Calculated properties

Formula & Space group & Theory & Result \\
\hline
orthorhombic zirconium arsenide (Zr$_3$As$_2$) & #62 & r2SCAN & shear elastic modulus 67 GPa; modulus of elasticity 173 GPa \\
LiAl2AsS2 & Cmc21 & r2SCAN & ΔE$_f$ -1.2 eV atom⁻¹ \\